r2SCAN run on YPtAl4 (space group Cmcm) finished: plasma frequency = 4.49 eV, rms Fermi velocity = 6.62 ×10⁵ m/s, resistivity times mean free path = 17.3 ×10⁻¹⁶ Ω m², lowest plasma frequency = 2.81 eV, highest plasma frequency = 5.14 eV, resistivity times mean free path along best axis = 13.5 ×10⁻¹⁶ Ω m²
r2SCAN run on HfTi4N4 (space group I4/m) finished: reflectance (450 nm) = 56 %, reflectance (550 nm) = 68 %, reflectance (633 nm) = 65 %, reflectance (650 nm) = 63 %
r2SCAN run on Y3RhCu3 (space group C2/m) finished: electrons per atom (filled shells, Y 4d) = 2.1, band centre from the Fermi level (filled shells, Y 4d) = -2.11 eV, electrons per atom (filled shells, Rh 4d) = 8.5, band centre from the Fermi level (filled shells, Rh 4d) = -2.42 eV, electrons per atom (filled shells, Cu 3d) = 9.7, band centre from the Fermi level (filled shells, Cu 3d) = -3.26 eV
r2SCAN run on NbCr (space group Pm-3m) finished: log moment slope with log volume = 3.74, hydrostatic bulk modulus = 177 GPa
r2SCAN+U run on BaAg4Cu3F12 (space group Im-3) finished: electrons per atom (filled shells, Ag 4d) = 9.9, band centre from the valence band top (filled shells, Ag 4d) = -1.33 eV, electrons per atom (filled shells, Ba 5p) = 6.0, band centre from the valence band top (filled shells, Ba 5p) = -12.85 eV, electrons per atom (filled shells, Cu 3d) = 9.1, band centre from the valence band top (filled shells, Cu 3d) = -4.49 eV
r2SCAN run on Sc3P2 (space group Pnma) finished: shear modulus = 63.9 GPa, Young's modulus = 158 GPa, Poisson ratio = 0.24, density = 3.46 g/cm³, hydrostatic bulk modulus = 99.4 GPa, universal anisotropy index = 0.18
r2SCAN run on lacunar spinel GaV4S8 (space group F-43m) finished: bulk over shear modulus = 1.61, longitudinal sound speed = 6.21 km/s, transverse sound speed = 3.63 km/s, mean sound speed = 4.02 km/s, Debye temperature = 460 K, minimum lattice thermal conductivity = 1.1 W/(m K)
r2SCAN+rVV10 shifted to the HSE06 gap run on Rb2Tm2ZrS6 (space group C2/m) (remark: 4f levels left out) finished: onset of direct absorption at 1 per μm = 3.41 eV, calculated onset above band gap = 0.64 eV, onset of direct absorption at 10 per μm = 3.57 eV, direct absorption at 589 nm = 0.00 per μm, efficiency of an ideal solar cell 0.5 μm thick by direct absorption = 1.4 %
r2SCAN run on Y3Mg9Ag2 (space group Immm) finished: mean Bader charge (Y) = 1.28 e, mean Bader charge (Mg) = 0.29 e, mean Bader charge (Ag) = -2.86 e
r2SCAN+rVV10 run on Cs2CeAcS4 (space group P2/m) finished: electrons per atom (filled shells, Cs 5p) = 6.0, band centre from the valence band top (filled shells, Cs 5p) = -9.47 eV, electrons per atom (filled shells, Ce 5d) = 1.7, electrons per atom (filled shells, Ce 4f) = 1.2, band centre from the valence band top (filled shells, Ce 4f) = -0.28 eV, electrons per atom (filled shells, Ac 6d) = 1.7
HSE06 run on CaWO4 (space group P2/c) finished: calculated band gap = 5.0 eV
r2SCAN+U shifted to the HSE06 gap run on Tl2FeCrF6 (space group I4/mmm) finished: calculated onset above band gap = 0.61 eV, onset of direct absorption at 10 per μm = 4.50 eV, direct absorption at 589 nm = 0.00 per μm, efficiency of an ideal solar cell 0.5 μm thick by direct absorption = 2.0 %